1. MoZnF$_6$ in C2/m, #12: HSE06 magnetic moment 0.25 Bohr magnetons per atom
2. MnSnAgTe$_3$, slab model of the (001) surface, thickness: approx. 9 Å, indexing: ordered cell: MS-B86bl magnetic moment 0.67 Bohr magnetons per atom